DFT results

We ran hybrid DFT (HSE06) on InAlB2Sb4 [I-42m] and found that its theoretical smallest direct gap is 0.215 eV.